First-principles data

CoGeN₂ [No. 194] was studied in HSE06 hybrid DFT, where its enthalpy of formation equals 0.61 eV per atom. Ga₅PAs₄ [No. 82] (on the lattice of In5PAs4) was studied in r2SCAN+rVV10, where its theoretical energy band gap equals 0.00 eV. In experiments on unstrained GaP0.2As0.8 (alloy, F-43m), the band gap is 1.65 eV (300 K, direct, electroreflectance). Within DFT-LDA, B2 PdCu is found to have a D(E) averaged from about 0.4 eV below to about 0.4 eV above EF of 1.144 states/eV per atom. BeMn4Se2Te3 [Cm] (on the lattice of BeCd4Se2Te3) was studied in DFT (PBEsol) (remark: without LO-TO splitting), where its highest-frequency Γ mode without LO–TO splitting equals 409 1/cm. Sc₃GaAlN₅ [No. 160] (+3% uniaxial strain along [0001]) was studied in r2SCAN meta-GGA, where its lowest zone-center optical phonon frequency (negative if imaginary) equals 59.72 1/cm, its mean electronic dielectric constant ε∞ equals 5.867, its directionally averaged long-wavelength refractive index equals 2.422 and its linear birefringence (e-ray index minus o-ray index) equals -0.063. TiSTe [No. 164] was studied in DFT-LDA, where its lowest zone-center optical phonon frequency (negative if imaginary) equals 46.29 1/cm. Ca₄SnP [No. 123] was studied in DFT (PBEsol), where its cell volume per atom equals 30.0 A^3/atom. MgZnS2 [I41/amd] was studied in GAM, where its theoretical Eg (direct) equals 1.802 eV. Within MS2, HfSe₂ [No. 166] (at 2 GPa) is found to have a theoretical energy band gap of 0.31 eV. In experiments on HfSe2 (phase not stated) at ambient pressure, the band gap is 1.13 eV (indirect, bulk). Cd₂Sn₂SeTe₃ [No. 160] was studied in rev-vdW-DF2, where its enthalpy of formation equals -0.39 eV per atom. Within DFT-LDA, LaRh2Zn3 [P6/mmm] (+2% uniaxial strain along [1-100]) is found to have a D(E) averaged from about 0.2 eV below to about 0.2 eV above EF of 0.501 states/eV per atom. HfTiMn₄ [No. 216] was studied in PET-OMat-S (machine-learned potential), where its GH equals 43.97 GPa, its Young's modulus E in the Hill approximation equals 121.6 GPa, its C11 equals 222.7 GPa, its C12 equals 148.3 GPa, its C44 equals 49.18 GPa and its Poisson's ratio (Voigt–Reuss–Hill average) equals 0.383.